r²SCAN+rVV10 gives the band of the Si-H stretch of SiH bonded to Cl and two Si (one mode per cell) at the reacting site before the step Cl* + H* → HCl(g) (with both atoms from the first of two neighbouring top atoms that aren't dimerised (SiH-Cl and SiH-H); each site atom also has an outer H) on H/Si(001)-(2×1) (fully covered apart from the reacting sites) (simulation cell of 2.4 nm²) (remark: not checked against measurements; this method's intensities are noisy on Si and Ge, and weak ones by twofold or more) an IR band intensity per simulation cell (electric field along the surface normal) of 0.8 km/mol.

HSE06-D3(BJ)//r²SCAN+rVV10 gives the reaction O-SiH2(NEt2)* + N2O → O-SiH(NEt2)(OH)* + N2 (oxidant's insertion; following O-H* + SiH2(NEt2)2 → O-SiH2(NEt2)* + HNEt2; the grafted Si is bonded to one O of the surface) on α-cristobalite SiO2(101) with 4.9 Q3 silanols (single Si-OH) per nm² (surface supercell of 1.63 nm²) (remark: not checked against measurements) an activation barrier from the adsorbed state of 2.24 eV, a TS energy vs. separated reactants of 2.01 eV, a barrier for the back reaction of the adsorbed products of 6.31 eV and an energetic span δE, max(E_j − E_i) with state j after state i, desorption included of 2.24 eV.